{"formula": "PtNiAl₂", "sg": "I-4m2", "xc": "SevenNet-l3i5 (machine-learned potential)", "volume per atom [Å3/atom]": 13}
{"formula": "CsRb2LiF4", "sg": "Imm2", "xc": "PBE0", "volume per atom [Å3/atom]": 21}